Computed values

We ran r2SCAN+rVV10 on the reaction Sr-O + HF → Sr-F + H-O of one molecule with one Sr-O bond in glassy SrTiO3 (one 2.65 Å bond taken as typical, Sr (attacked, 7 O neighbours) and O (leaving, 1 Ti and 3 Sr neighbours at 101°, 116° and 125° to the bond), once reacted) (remark: a learned potential made the glass; other bonds change too; the molecule falls apart with no barrier) and found that its net Bader charge of the strontium atom under attack is 1.65 e, its Bader charge on the leaving O atom is -1.35 e, its Bader charge on the F atom of the molecule is -0.85 e and its Bader charge on the transferred H atom is 0.64 e.